a two-atom system of uncharged Zr and I in free space (lowest-energy electronic solution found, vs. two non-interacting atoms) was studied in scalar-relativistic r2SCAN (remark: not checked against measurements), where its energy relative to the separated atoms at R = 0.8 Å equals 620.9 eV, its energy relative to the separated atoms at R = 0.9 Å equals 394.6 eV and its energy relative to the separated atoms at R = 1 Å equals 262.3 eV.